DFT results

We ran PBEsol on RhNiCu2 (space group Pmm2, #25) and found that its lowest Γ-point phonon frequency excluding acoustic modes (imaginary reported as negative) is 121.2 cm-1.
We ran PBEsol on Ni4Au (space group R-3m, #166) (at 6 gigapascals) and found that its electronic density of states near the Fermi level (within about 0.2 eV) is 1.492 states/eV per atom, its electron spin polarization in an energy window around E_F is -75.51 % and its maximum local spin moment is 0.677 Bohr magnetons.
We ran r2SCAN+D3(BJ) on phosphorus (P) (space group P2/m, #10) (under uniaxial strain of +1% in the [010] direction, other dimensions fixed) and found that its ΔE vs. the undeformed cell is 1.272 meV per atom and its uniaxial stress σ (positive in tension) is 2.052 GPa.
We ran optPBE-vdW on ZrSSe (space group P21/m, #11) (biaxial ε_∥ = -0.75%, (100) plane) (remark: without LO-TO splitting) and found that its highest Γ-point phonon frequency is 307 cm-1.